Calculated properties

Calculations on a 2D slab of WMoO4 with DFT (PBE) yield an ionization energy of 6.50 eV.
With rev-vdW-DF2, we obtain for GeBiSbTe4 in Pm a mean spacing of the layers of 13.84 Å.